When initially bare W(110), after adsorbing 10.6 O per nm² (0.85 nm² cell) is calculated with r2SCAN+rVV10 (remark: this method missed its lab check on level shifts), the electron work function is 5.68 eV and the ΔΦ relative to the unmodified surface is 0.75 eV.
When Si substituting for Ga adjacent to interstitial O in GaInO4Zn (P2/m, #10) (Ga and Zn ordered in rows, charge -1, on the O site with 2 Ga at 1.89 to 1.90 Å and 2 Zn at 1.99 to 2.34 Å) is calculated with DFT-r2SCAN (remark: such values missed their lab check), the defect-induced change in the 1s binding energy of one oxygen atom 1.1 Å from the center of the defect (initial-state model, relative to the perfect crystal) is -1.27 eV, the defect-induced change in the 1s binding energy of one oxygen atom 1.3 Å from the center of the defect (initial-state model, relative to the perfect crystal) is -1.63 eV, the defect-induced change in the 1s binding energy of one oxygen atom 2.3 Å from the center of the defect (initial-state model, relative to the perfect crystal) is 0.01 eV, the defect-induced change in the 1s binding energy of one oxygen atom 2.4 Å from the center of the defect (initial-state model, relative to the perfect crystal) is -0.75 eV, the defect-induced change in the 1s binding energy of one oxygen atom 2.6 Å from the center of the defect (initial-state model, relative to the perfect crystal) is -0.59 eV and the initial-state O 1s BE shift vs. pristine bulk (one atom at 3.0 Å from the defect center, lower-valued of 2 distinct environments there) is -0.87 eV.